Simulation summary

## RuCrZrTa (#99), with the lattice vectors of TaNbCrRu
BEEF-vdW results
magnetization M: 0.1 μB/atom